| crystal | space group | theory | remark | ΔH<sub>f</sub> [eV/atom] | measured |
|---|---|---|---|---|---|
| O2 Pt1 | Pa-3 | AM05 | doubtful: it includes the strain energy of another functional's geometry | -0.4 | O2 Pt1 (phase not stated): formation enthalpy = -134 kJ/mol (298 K) |
| BaCaCd4As4 | Cmmm | PBEsol+D3 | - | -0.5 | - |
| Sc1 Ti1 Zr6 | P-6m2 | PET-OMat-S (machine-learned potential) | - | 0.0 | - |
| Mo1 Nb6 Pd1 | I4/mmm | r2SCAN | - | -0.1 | - |
| Cu6TiWSe8 | F-43m | PBEsol | - | -0.4 | - |
| Hf1 Ru1 Si1 | P-62m | PBEsol | - | -1.0 | - |
| B2 Mo3 | P4/mbm | HSE06 | doubtful: it includes the strain energy of another functional's geometry | -0.4 | - |
| AuPd4Sb | R-3m | PBEsol | - | 0.0 | - |
| C<sub>12</sub>H<sub>16</sub>NiO<sub>2</sub>Se<sub>8</sub> | P-1 | rVV10 | - | 0.0 | - |
| Ca2Pd6B | Fm-3m | LDA | doubtful: it includes the strain energy of another functional's geometry | -0.7 | - |
| Al1 Ba1 La1 O4 | Imma | WC | doubtful: it includes the strain energy of another functional's geometry | -2.8 | - |
| Ir1 Ru4 V5 | P4/mmm | BLYP | doubtful: it includes the strain energy of another functional's geometry | -0.2 | - |
| In4 N3 P1 | Cm | PET-MAD-S 1.6 (machine-learned potential) | - | -0.1 | - |
| Ge1 Pd1 Ti1 | P-6m2 | RPA@r2SCAN | - | -0.7 | - |
| SnGe3P4 | R-3m | rev-vdW-DF2 | - | 0.1 | - |
| Ba2Y2Sn2O | I4/mmm | LDA | - | -1.5 | - |